r²SCAN gives an O atom (bonded to 1 In and 3 Zn; 3.35 Å from the defect) at interstitial H (charge +1; as a hydroxyl; nearest metals Ga at 2.3 Å, Zn at 2.5 Å, In at 2.6 Å, Ga at 2.8 Å and Zn at 3.4 Å) in low-density a-InGaZnO₄ (ρ = 5.24 g/cm³) (remark: such values missed their lab check; a learned potential made the glass; includes a lasting rearrangement of the glass) a quadrupole coupling C_Q of ¹⁷O of -3.58 MHz and a field-gradient asymmetry η of 0.35.